Simulation summary

SbAs3Te6 (P21/m), (10-3) surface by r2SCAN+D4 => surface energy per unit area 0.18 J/m²
MgHfN2 (I41/amd) by r2SCAN, of the electrons alone, at long wavelengths => birefringence Δn 0.100, index of refraction 2.728
PbTeO3 (P41) by r2SCANh => net magnetization 0.00 μ_B/atom
Rb12Au6O (R-3) by r2SCAN+rVV10 => net magnetization 0.00 μ_B/atom
Ga2V3O8 (C2/c) by r2SCAN+U (remark: the magnetic order is undecided) => maximum local magnetic moment 1.48 μ_B, volume magnetization μ0M 0.08 T, lowest energy among non-FM spin configurations, referenced to FM -22 meV per magnetic atom
MgCd2Se3 (Imm2), temperature: 300 by Boltzmann equation in PET-MAD, on a structure that the potential relaxed and DFT didn't => coherence (tunnelling) conductivity normalised to total κL at 300 K (BTE, MLIP force constants) 1.00 %, fraction of the scattering of heat-carrying phonons arising from four-phonon (4ph) processes at 300 K in a Boltzmann transport calculation with a machine learning interatomic potential (MLIP) 20.0 %, κ-weighted median phonon MFP (MLIP, BTE, 300 K) 150.6 nm, aa component of the lattice thermal conductivity tensor at 300 K (phonon Boltzmann equation, ML interatomic potential) 6.22 W/m-K, κL along b at 300 K (BTE, MLIP) 5.19 W/m-K, κL along c at 300 K (MLIP-BTE) 5.72 W/m-K
α-GeSe (Pnma) by r2SCAN+rVV10 => volumetric mass density 5.32 g/cm^3, energy above the convex hull of competing phases 29 meV/atom, E_coh per atom 3.59 eV atom⁻¹; vs measured: density = 5.6 g/cm³, cohesive energy = 642 kJ/mol (heats of formation)
Mg2SnSiAs4 (I-4) by r2SCAN => volumetric mass density 4.04 g/cm^3, energy above the convex hull of competing phases 3 meV/atom, E_coh per atom 3.26 eV atom⁻¹